DFT results

PBEsol, quasi-harmonic to first order gives 9R-Si (R-3m) a thermal expansion along c at 300 K by PBEsol of 2.5 10⁻⁶/K. When Si (Fd-3m) is measured, the linear thermal expansion coefficient is 2.7 10⁻⁶/K (polycrystal, 298 K, polysilicon).